Calculated properties

rev-vdW-DF2 predicts that the band of the bend of OH bonded to Si (mixed with the Si-O stretch of OH bonded to Si; motion of the slab's own bonds; the higher in wavenumber of 2 such; one mode per cell) at the reacting site after the step O-H* + MoOCl4 → O-MoOCl3* + HCl on OH-terminated α-cristobalite SiO2(101) with 4.9 single Si-OH groups per nm² (1.6 nm² supercell) (remark: not checked against measurements; the product may have lower forms) has an infrared intensity per cell for polarization perpendicular to the surface of 100 km/mol.